compound & symmetry & theory & remark & E$_{form}$ [eV atom⁻¹] & experiment \\
\hline
Pb8S3Se5 & C2/m & PET-MAD-S 1.6 (machine-learned potential) & - & -0.7 & - \\
InAg7O4 & C2/m & MACE-MPA-0 (machine-learned potential) & - & -0.2 & - \\
NaCrWS$_{4}$ & P2/m, #10 & DFT (PBE) & - & -0.7 & - \\
ZrTi$_{3}$Si$_{3}$Ge & Pm, #6 & r2SCAN+rVV10 & doubtful: it includes the strain energy of another functional's geometry & -0.8 & - \\
InSe & F-43m, #216 & PET-MAD-S 1.6 (machine-learned potential) & doubtful: it includes the strain energy of another functional's geometry & -0.3 & InSe (phase not stated): formation enthalpy -120 kJ/mol \\
PbSnSSe & Pmm2, #25 & DFT-LDA & doubtful & -0.5 & - \\
W$_{2}$MoO$_{6}$ & P3m1, #156 & rVV10 & - & -2.0 & - \\
fluorite-type LaH2 & Fm-3m & DFT (PBE) & - & -0.6 & formation enthalpy -208 kJ/mol (298 K) \\
TiZn & P-6m2 & AM05 & - & 0.0 & - \\
HfTiCN & P4/mmm, #123 & PET-OMAD-S (machine-learned potential) & - & -1.5 & - \\
SnSi$_{4}$CGe$_{4}$ & R3m, #160 & DFT (PBEsol) & - & 0.3 & - \\
Cu$_{5}$AuSn$_{2}$ & Amm2, #38 & DFT (r2SCAN) & doubtful: it includes the strain energy of another functional's geometry & 0.0 & - \\
CdTa2O6 & P42/mnm & SevenNet-l3i5 (machine-learned potential) & - & -2.5 & - \\
Cr$_{2}$WMoN$_{4}$ & P3m1, #156 & DFT (PBEsol) & doubtful & -0.6 & - \\
HfZrGe$_{2}$O$_{8}$ & I-4m2, #119 & DFT-LDA & doubtful: it includes the strain energy of another functional's geometry & -2.9 & - \\
phenacite-type Ge$_{3}$N$_{4}$ & - & DFT (PBE) & doubtful & 0.0 & Ge3N4 (phase not stated): formation enthalpy -15.1 kcal/mol (298 K) \\
InGa$_{2}$Al$_{3}$P$_{6}$ & Pm, #6 & MACE-MPA-0 (machine-learned potential) & - & -0.5 & - \\
Ga$_{2}$AlAs$_{2}$Sb & Cm, #8 & DFT (PBE) & - & -0.3 & - \\
PbSrTi2O6 & Pmm2 & DFT (PBEsol) & doubtful: it includes the strain energy of another functional's geometry & -2.8 & - \\
ScTaGa$_{2}$As$_{2}$ & F222, #22 & PBE+SOC & doubtful: it includes the strain energy of another functional's geometry & -0.4 & - \\
AgCuPt & P3m1, #156 & PW91 & - & 0.0 & - \\
Ge$_{2}$SSe & P4/nmm, #129 & PET-MAD-S 1.6 (machine-learned potential) & - & -0.2 & - \\
HgZnO$_{2}$ & P3m1, #156 & SCAN & doubtful: it includes the strain energy of another functional's geometry & -0.9 & - \\
LaIn2Sn & P4/mmm & DFT (PBEsol) & doubtful: it includes the strain energy of another functional's geometry & -0.6 & - \\